We ran r2SCAN with semicore states on an O atom (bonded to 2 Ga and 1 Zn at 1.83 to 1.96 Å) in amorphous gallium-zinc oxide (1:2 Ga:Zn) (defect-free, quenched sample 4) (remark: such values missed their lab check; a learned potential made the glass) and found that its quadrupole coupling C_Q of ¹⁷O is 5.61 MHz.
We ran r2SCAN on HSE06 geometries on iron on the aluminum site in aluminum nitride (charge -1, spin 2, about Cs symmetry, nucleus: Fe with 4 N at 2.02 to 2.08 Å, part of the defect and with the most spin) (remark: transition-metal guests' couplings missed their lab check; the orbital term is left out, and may be large) and found that its isotropic ⁵⁷Fe hyperfine coupling a is -10.1 MHz and its axial ⁵⁷Fe hyperfine coupling b (A∥ = a + 2b) is 5.26 MHz.
When tellurium on the oxygen site in c-indium oxide (charge +1, spin 1/2, about C1 symmetry, nucleus: In with 5 O at 2.08 to 2.28 Å and 1 Te at 3.06 Å, 3.06 Å from the atom with the most spin) is calculated with HSE06 (remark: this charge is never the stable one; the isotropic part lacks core polarization), the isotropic ¹¹⁵In hyperfine coupling a is 557 MHz and the axial ¹¹⁵In hyperfine coupling b (A∥ = a + 2b) is 25.3 MHz.
We ran HSE06 on Al on Si's site next to interstitial C in 4H-SiC (P63mc) (in its lowest form at each charge) (remark: not checked against measurements) and found that its change in formation energy at a hydrostatic volume change of -1.5% (charge -1, Fermi level at the valence band top) is 312 meV, its change in formation energy at a hydrostatic volume change of +1.5% (charge -1, Fermi level at the valence band top) is -306 meV, its change in formation energy at -2% biaxial strain in the (001) plane (charge -1, Fermi level at the valence band top) is 717 meV, its change in formation energy at +2% biaxial strain in the (001) plane (charge -1, Fermi level at the valence band top) is -949 meV, its change in formation energy at -1% strain under uniaxial stress along [100] in the most favourable orientation (charge -1, Fermi level at the valence band top) is 39 meV and its change in formation energy at +1% strain under uniaxial stress along [100] in the most favourable orientation (charge -1, Fermi level at the valence band top) is -299 meV.
We ran r2SCAN+rVV10 on the reaction Ta-O-H* + InMe3 → Ta-O-InMe2* + CH4 (next cycle's ligand exchange; following O-H* + TaCl5 → O-TaCl4* + HCl and then O-TaCl4* + H2O → O-TaCl3(OH)* + HCl and then O-TaCl3(OH)* + H2O → O-TaCl2(OH)2* + HCl and then O-TaCl2(OH)2* + H2O → O-TaCl(OH)3* + HCl and then O-TaCl(OH)3* + H2O → O-Ta(OH)4* + HCl; the grafted Ta is bonded to one O and one OH of the surface) on α-cristobalite SiO2(101) surface with 4.9 single silanol groups/nm² (1.63 nm² cell) (remark: this method missed its lab check on barriers) and found that its activation barrier (from the adsorbed state) is 0.26 eV, its transition-state energy (relative to the separated reactants) is -0.80 eV and its reverse barrier (from the adsorbed products) is 1.44 eV.
We ran HSE06 on r2SCAN geometries on (111) cleavage of indium phosphide (F-43m) (cut between atomic planes 2.56 Å apart, with In outermost on one side and P on the other) (remark: not checked against measurements; may depend on the slab's thickness) and found that its relaxed work of separation (both faces together, in the 1×1 cell) is 2.68 J/m².
We ran ωB97X-D3(BJ) on the reactant complex of the gas-phase reaction HfCp2Cl2 + cyclo[OSiH2OSiH2OSiH2] → Hf(OSiH2OSiH2OSiH2(cyclo[CHCHCHCHCH]))CpCl2 (singlet; second reactant: a molecular model of a siloxane ring of three Si; surface modeled: silica) and found that its Hf-C distance (bond that the reaction breaks) is 2.49 Å, its Hf-C Mayer bond order (bond that the reaction breaks) is 1.85, its Si-O distance (bond that the reaction breaks) is 1.64 Å, its Si-O Mayer bond order (bond that the reaction breaks) is 1.13, its Hf-O distance (bond that the reaction forms) is 4.83 Å and its Hf-O Mayer bond order (bond that the reaction forms) is 0.00.
We ran r2SCAN+rVV10 on tetragonal HfO2:Mg,Nb (P42/nmc, 6.25% Mg and 12.5% Nb relative to all cations) (stress-free, one quasi-random Hf26Nb4Mg2O64 cell) (remark: the tetragonal cell is distorted, and is tetragonal only on average) and found that its mean Bader charge of Nb is 2.87 e, its mean Bader charge of Hf is 2.73 e, its mean Bader charge of Mg is 1.77 e and its mean Bader charge of O is -1.34 e.
We ran r2SCAN+rVV10 on an MFM capacitor at 0 V (ferroelectric: tetragonal P4mm KNbO3 (001), both electrodes: Pt (001)) (16 cation planes thick, ending in NbO2 below and KO above, fcc Pt strained to fit the film, abrupt single-domain model, polarized toward the top interface, planes counted from the interface that the polarization points away from) (remark: not checked against measurements) and found that its mean cation Bader charge in cation plane 1 is 2.65 e, its mean cation Bader charge in cation plane 2 is 0.84 e, its mean cation Bader charge in cation plane 3 is 2.84 e, its mean cation Bader charge in cation plane 4 is 0.83 e, its mean cation Bader charge in cation plane 5 is 2.84 e and its mean cation Bader charge in cation plane 6 is 0.83 e.
We ran r2SCAN+rVV10 on a normal Si-O bond close to the Si(001)/Si4O5N2 interface (1.4 Å into the amorphous Si4O5N2 from interface 1, total charge 0, reaction: among the atoms of Si-O + HF, a step that breaks F-H and forms Si-F and O-H) (remark: one path at one site in one model; a more direct path may be much lower; not checked against measurements) and found that its energy of the transition state relative to the neutral site alone and HF in the gas is 1.18 eV.
We ran LAK on the Si-for-Hf substitution in a metal-insulator-metal structure of monoclinic HfO2(010) with Mo(110) contacts and 5.6 nm⁻² of excess O (10.6 Å from the electrode's outer plane at interface 2, in the monoclinic HfO2, at a site bonded to 7 O, 9.4×10¹³ per cm²) (remark: one site in one model; not checked against measurements) and found that its formation energy at the electrode's Fermi level (against Si and hcp Hf) is 4.69 eV.
When an additional Cl atom in a-TaC (mean over cells, no tunneling) is calculated with r2SCAN + harmonic transition-state theory (remark: not checked against measurements; a site's energy may be too low, if the glass itself settled; a most stable site has a host atom moved to another place, and a lower one may have been missed; an unconverged hop may be higher; mostly host atoms move at a saddle, so the prefactor is poor; leaves out a cell with no converged saddle; for H in metallic glasses such barriers are mostly above the measured ones; a learned potential made the glass; may be off by several orders of magnitude), the log10 of the diffusivity in m²/s (25 °C) is -73.4, the log10 of the diffusivity in m²/s (100 °C) is -60.1 and the log10 of the diffusivity in m²/s (400 °C) is -36.6.
We ran r2SCAN with semicore states on an O atom (bonded to 2 In and 2 Zn at 1.88 to 2.23 Å) in amorphous indium-zinc oxide (1:1 In:Zn) (defect-free, quenched sample 6) (remark: such values missed their lab check; a learned potential made the glass) and found that its quadrupole coupling C_Q of ¹⁷O is -1.27 MHz.
When an O atom (neighbours Ga at 1.85 Å (which has 4 O), Ga at 2.00 Å (5 O), In at 2.10 Å (6 O)) in amorphous In-Ga-Zn oxide (In:Ga:Zn = 2:3:1) (defect-free, quenched sample 8, 1 eV broadening, energy scale calibrated to ZnO's measured peak) is calculated with r2SCAN with a full core hole (remark: not checked against measurements; a learned potential made the glass), the peak cross-section of the O K-edge absorption (1st of 2 peaks) is 1.13 Mb and the peak cross-section of the O K-edge absorption (2nd of 2 peaks) is 0.64 Mb.
We ran RPBE on rescaled r2SCAN geometries on interstitial fluorine diffusion in Ni2Al3 (P-3m1) (remark: not checked against measurements; one hop wasn't confirmed by a DFT saddle, so a barrier may be higher; reaching this path from the most stable site may cost more) and found that its migration barrier for diffusion in three dimensions (without zero-point energy) is 3.08 eV and its migration barrier for diffusion in three dimensions (with zero-point energy from r2SCAN) is 3.06 eV.
We ran r2SCAN with HSE06 band edges on an aluminum interstitial defect in ordered Mg0.5Zn0.5O (Pmc21) (an ordered alloy) (remark: a lower state may be missing; a further charge may be stable) and found that its highest stable charge is 3 e and its lowest stable charge is 1 e.
We ran HSE06 on tantalum on the hafnium site paired with silicon on the hafnium site in polar orthorhombic hafnium oxide (Pca21) (charge -2, spin 1/2, about C1 symmetry, nucleus: O with 2 Hf at 2.01 to 2.21 Å and 1 Ta at 2.09 Å, 2.09 Å from the atom with the most spin) (remark: the electron may be partly the host's own; the sign means little, as η is near 1) and found that its quadrupole coupling eQVzz/h of ¹⁷O is 1.85 MHz and its field-gradient asymmetry η is 0.99.
We ran PBEsol on HSE06 geometries on a silicon antisite on the hafnium site paired with nitrogen on the oxygen site in hafnium silicate (I41/amd) (charge -2, spin 1/2, about C1 symmetry, nucleus: O with 1 Si at 1.60 Å and 1 Hf at 2.11 Å, 2.5 Å from the atom with the most spin) and found that its isotropic ¹⁷O hyperfine coupling a is -68.9 MHz, its axial ¹⁷O hyperfine coupling b (A∥ = a + 2b) is -5.54 MHz, its quadrupole coupling eQVzz/h of ¹⁷O is -2.22 MHz and its net spin on the atom (in its Voronoi cell) is 0.054 electrons.
When niobium on the gallium site in ordered Ga0.75Al0.25P (P-43m) (an ordered alloy) is calculated with r2SCAN with HSE06 band edges (remark: a charge may not be stable), the highest stable charge is 2 e and the lowest stable charge is -1 e.
When the reaction H(g) → H(surface) on originally adsorbate-free β-Si3N4(10-10) following uptake of 3.0 H atoms nm⁻² (1.32 nm² cell) is calculated with rev-vdW-DF2//r2SCAN+rVV10 (remark: not checked against measurements; a rebuilt layer, which a real surface needn't reach), the mean reaction energy (from zero up to this coverage) is -3.99 eV.
When fluorinated α-Al2O3(0001) with 15.3×10¹⁴ bridging F/cm², after adsorbing 4.4×10¹⁴ HF/cm² (1.37 nm² cell) is calculated with r2SCAN+rVV10 (remark: a rebuilt layer, which a real surface needn't reach), the mean Bader charge before the modification (surface O bonded to 1 H of the added atoms) is -1.72 e, the mean Bader charge after the modification (surface O bonded to 1 H of the added atoms) is -1.52 e, the mean length of the intact back bonds to Al before the modification (surface O bonded to 1 H of the added atoms) is 1.917 Å and the mean length of the intact back bonds to Al after the modification (surface O bonded to 1 H of the added atoms) is 1.928 Å.
We ran LAK on r2SCAN geometries on an O atom (bonded to 4 Zn; 3.00 Å from the defect) at interstitial H (charge -1; as H on metal; nearest metals Zn at 1.6 Å, Ga at 1.7 Å, Ga at 3.1 Å, Zn at 3.2 Å and Zn at 3.4 Å) in amorphous gallium-zinc oxide (1:5 Ga:Zn) (remark: such values missed their lab check; a learned potential made the glass; usually not the lowest form at this charge; the sign means little, as η is near 1) and found that its quadrupole coupling C_Q of ¹⁷O is 3.08 MHz.
We ran r2SCAN on a free-standing (100) nanofilm (thickness 0.46 nm) of triniobium aluminide (Pm-3n) (3 atomic layers, both faces Al/Nb-terminated, 300 K, current along the more conductive in-plane <100> axis) (remark: not checked against measurements; magnetic here, unlike the bulk, perhaps spuriously; functionals differ widely on its moments) and found that its ballistic conductance per width is 3.18 G₀/nm, its ballistic conductance per cross-sectional area is 0.541 ×10¹⁵ S/m², its ratio to the bulk's ballistic conductance per area is 0.561, its ratio to the bulk's conductivity (at the same constant relaxation time) is 0.741 and its share of the ballistic conductance in the majority spin channel is 66 %.
When a Ga atom (bonded to 4 O at 1.80 to 1.90 Å) (the lower in coupling of 2 such) in Ga2O3 in the amorphous phase (defect-free, quenched sample 8) is calculated with r2SCAN with semicore states (remark: such values missed their lab check; a learned potential made the glass; the sign means little, as η is near 1), the quadrupole coupling C_Q of ⁷¹Ga is 19.9 MHz.